Computed values

MnVO4 (Cmcm), +3% uniaxial strain along [100]
functional: BLYP
calculated energy band gap: 0.0 eV